Computed values

r²SCAN run on Y4In3Ga (Pmm2) finished: shear modulus G = 37.0 GPa, elastic modulus = 93.0 GPa, ν = 0.26, crystal density = 5.87 g/cm^3, bulk modulus under hydrostatic loading = 63.5 GPa, AU = 0.80
r²SCAN run on Co1 Cu1 Ti1 Zn1 (F-43m, No. 216) finished: number of electrons in occupied 3d states per Zn atom = 9.9, DOS-weighted average of E − EF over occupied Zn 3d states = -7.31 eV
HSE06 run on Bi1 Ca2 Cl8 K1 (P2/m, No. 10) finished: calculated minimum direct band gap = 4.60 eV, calculated fundamental gap including spin–orbit effects = 3.66 eV, calculated SOC-corrected minimum direct gap = 3.68 eV
r²SCAN run on Li1 Np1 O8 Ti2 (C2/m, No. 12) finished: lithium electric field gradient (Vzz) = 0.136 ×10²¹ V/m², electric field gradient asymmetry η at the lithium nucleus = 0.51, magnitude of the Li quadrupole coupling constant = 0.131 MHz, highest NQR transition frequency for Li = 0.068 MHz, neptunium electric field gradient (Vzz) = 94.2 ×10²¹ V/m², electric field gradient asymmetry η at the neptunium nucleus = 0.08
r²SCAN run on Mo3 Rh1 Ti4 (Pmmm, No. 47) finished: stiffness coefficient c11 = 253 GPa, stiffness coefficient c12 = 150 GPa, stiffness coefficient c13 = 160 GPa, stiffness coefficient c22 = 240 GPa, stiffness coefficient c23 = 168 GPa, stiffness coefficient c33 = 247 GPa
r²SCAN run on N2 V3 (R-3c, No. 167) (remark: metallic, and in good metals electrons carry most of the heat) finished: electronic heat conductivity λe at 300 K by the Wiedemann–Franz–Lorenz law = 13 W/mK, B/G = 2.19, speed of sound (longitudinal) = 8.83 km/s, transverse sound velocity = 4.71 km/s, average elastic wave velocity vm = 5.26 km/s, ΘD = 734 K, lower limit of lattice thermal conductivity = 2.2 W/mK
r²SCAN run on Mg1 O6 Pt1 Ra2 (Fm-3m, No. 225) finished: unsigned on-site spin magnetic moment (Pt, w/ SOC) = 0.49 μ_B, unsigned on-site spin magnetic moment (O, w/ SOC) = 0.18 μ_B, net spin magnetisation including spin-orbit coupling = 1.84 μB per formula unit
r2SCAN+U run on wolframite-type MnReO4 (P2/c, No. 13) finished: calculated bandgap energy = 0.4 eV
r²SCAN run on Ca3Ga3SbSi2O14 (P321) finished: magnitude of the Ga quadrupole coupling constant = 24.0 MHz, highest NQR transition frequency for Ga = 12.2 MHz, antimony electric field gradient (Vzz) = -3.75 ×10²¹ V/m², electric field gradient asymmetry η at the antimony nucleus = 0.00, magnitude of the Sb quadrupole coupling constant = 49.2 MHz, highest NQR transition frequency for Sb = 14.8 MHz
r²SCAN run on Hf4Zr2In3N3 (C2/c) finished: ΔHf = -1.2 eV atom⁻¹
r²SCAN run on Al8 Rh2 Si1 (C2/m, No. 12) finished: absorption cross section per particle volume (C_abs/V) for a small sphere immersed in water, 400 to 700 nm = 7.9 μm²/μm³, absorption cross section per particle volume (C_abs/V) for a small sphere immersed in water, 700 to 1350 nm = 3.9 μm²/μm³
r²SCAN run on HfZrZnAl (I-4m2) finished: interband imaginary permittivity ε″ at 3 eV = 14, interband imaginary permittivity ε″ at 5 eV = 9.2
r²SCAN run on Y2GaSi2 (P4/mbm) finished: volume per atom = 21 Å³ per atom
r²SCAN run on Mg6 Y2 Zr1 (P6/mmm, No. 191) finished: electronic DOS at the Fermi energy = 0.73 per eV per atom
r²SCAN run on Ti5TaN6 (C2/m) finished: stiffness coefficient c46 = 40.8 GPa
r2SCAN+U run on Cr1 Mg1 Mn3 O8 (C2/m, No. 12) finished: average Bader charge of Mg = 1.78 e, average Bader charge of Mn = 1.91 e, average Bader charge of Cr = 1.89 e, average Bader charge of O = -1.17 e
r2SCAN+rVV10 run on Ag1 P1 Se4 (C2/c, No. 15) finished: effective mass of electrons at an angle of 17° to the crystallographic a axis = 0.64 m0, effective mass of electrons along the crystallographic b axis = 1.4 m0, effective electron mass at 17° to the ab-plane normal = 3.9 m0
r²SCAN run on C20H6F8N6O6 (P-1, No. 2) finished: bandgap (r2SCAN, SOC not included) = 4.29 eV
r2SCAN+U shifted to the HSE06 gap run on F4 Mg1 V1 (Cmmm, No. 65) finished: direct-transition absorption onset at α = 1 × 10⁴ cm⁻¹ = 5.97 eV, calculated absorption onset relative to the band gap = 1.96 eV, direct-transition absorption onset at α = 10 × 10⁴ cm⁻¹ = 6.02 eV, direct optical absorption coefficient α at λ = 589 nm = 0.00 per μm, η_max of an ideal 0.5 μm thick solar cell (direct transitions only) = 0.0 %
r²SCAN run on Fe5 Sc1 Ta4 (P4/mmm, No. 123) finished: stiffness coefficient c11 = 314 GPa, stiffness coefficient c12 = 113 GPa, stiffness coefficient c13 = 109 GPa, stiffness coefficient c33 = 280 GPa, stiffness coefficient c44 = 63.3 GPa, stiffness coefficient c66 = 71.7 GPa
r2SCAN+U run on ZnFe(O2)F5 (Imma) finished: compression modulus = 36 GPa
r²SCAN run on Ge2 Mn1 Pt7 (I4/mmm, No. 139) finished: volume per atom = 16 Å³ per atom
r²SCAN run on K2Mg5Pb3 (I4/mmm) finished: interband imaginary permittivity ε″ at 0.5 eV = 8.0, interband imaginary permittivity ε″ at 0.75 eV = 9.2, interband imaginary permittivity ε″ at 1 eV = 8.6, interband imaginary permittivity ε″ at 1.25 eV = 11, interband imaginary permittivity ε″ at 1.5 eV = 19, interband imaginary permittivity ε″ at 2 eV = 26
r²SCAN run on Cd1 In1 Mg6 (P-6m2, No. 187) finished: absorption cross section per particle volume (C_abs/V) for a small sphere immersed in water, 400 to 700 nm = 5.8 μm²/μm³, absorption cross section per particle volume (C_abs/V) for a small sphere immersed in water, 700 to 1350 nm = 1.7 μm²/μm³